DFT results

Formula; Case; Method; Remark; Energy to press the molecule through the layer, relative to the gas [eV]
H2_ad on the RhAl(110) facet terminated by both Al and Rh and already bearing CH3 at a surface density of 8.9 nm⁻²; slab cell with a surface area of 1.01 nm²; RPBE//rev-vdW-DF2; a rough estimate, and no saddle; 0.70